## near-interfacial As vacancy in the HfO2/InAs(001) heterostructure (In-terminated substrate), InAs side of interface 1 (upper cation-terminated (001) face, against HfO2), 8.1 Å deep, coordinated by 4 In
DFT-r2SCAN results
remark: one site in one model; one charge is only metastable; the same calculation in HSE06 missed its lab check
thermodynamic charge-state transition energy (-1/-2) from the valence band top of InAs: 0.92 eV